Simulation summary

At the PET-MAD-S 1.6 (machine-learned potential) level, the (010) surface of monoclinic ordered InP<sub>0.75</sub>As<sub>0.25</sub> (space group No. 8) (slab thickness = 6.3 Å) shows a surface energy per unit area of 0.66 J/m^2.
According to SCAN, the (100) surface of TaNbN2 (space group Amm2) (13.3 Å film) has an E<sub>vac</sub> − E<sub>F</sub> of 4.45 eV.
At the r2SCAN meta-GGA level, a N<sub>O</sub> center (site 5 of 6) in monoclinic TiZrSi<sub>2</sub>O<sub>8</sub> (space group No. 6) (with 12.5% nitrogen) shows a total spin magnetic moment of the cell of 1 Bohr magnetons and a maximum spin magnetic moment on a single atom of 0.578 Bohr magnetons.
According to PET-MAD-S 1.6 (machine-learned potential), trigonal WTaC (space group No. 156) (remark: without LO-TO splitting) has a maximum zone-center phonon frequency (no LO-TO splitting) of 643 cm^-1.
According to optB88-vdW, orthorhombic In<sub>2</sub>Au<sub>2</sub>CuAg<sub>3</sub> (space group No. 25) has an atomic volume of 18.6 Å³ per atom.
According to PBE+D3(BJ), a P<sub>S</sub> center in hexagonal MoTaS<sub>2</sub>Se<sub>2</sub> (space group No. 187) (1 of 8 replaced) has a unit-cell edge length a of 3.293 Å, a c lattice constant of 12.20 Å, an average of the 3 shortest interatomic distances from the doping site of 2.446 Å and a ΔV<sub>atom</sub>/V<sub>atom</sub> of -0.800 %.
According to DFT (PBEsol), the (11-20) surface of In2PAs (space group R3m) (8.6 Å film) has a conduction band minimum below the vacuum level of 4.14 eV.
According to LAK, monoclinic SnPb<sub>3</sub>O<sub>4</sub> (space group No. 6) (remark: doubtful: it includes the strain energy of another functional's geometry) has a heat of formation of -1.44 eV/atom.
According to LAK, a V<sub>Al</sub><sup>0</sup> center in tetragonal Al<sub>4</sub>P<sub>2</sub>AsSb (space group No. 111) (32-atom supercell, referenced to the pure elements) (remark: doubtful: it includes the strain energy of another functional's geometry) has a ΔE<sub>f</sub> of 3.97 eV.
According to DFT (PBE), rhombohedral Al<sub>2</sub>Ga<sub>2</sub>Sc<sub>3</sub>LuO<sub>12</sub> (space group No. 146) (remark: doubtful) has a mean interatomic distance between lutetium and its 6 nearest neighbouring atoms of 2.240 Å.
At the DFT-LDA level, a Cu<sub>Cd</sub> center in tetragonal CdZn<sub>2</sub>Sb<sub>2</sub>P<sub>4</sub> (space group No. 111) (1 of 4 replaced) shows a D(E) averaged from about 0.4 eV below to about 0.4 eV above E<sub>F</sub> of 0.253 states/eV per atom.
According to HSE06 hybrid DFT, the (010) surface of orthorhombic ordered Ge<sub>0.5</sub>Si<sub>0.5</sub>O<sub>2</sub> (space group No. 65) (slab thickness = 12.4 Å) has a calculated energy band gap of 3.77 eV.